{"compound": "In2GaAsSb2", "space_group": "Pmn21, No. 31", "method": "r²SCANh", "remark": "doubtful", "calculated band gap [eV]": 0.24}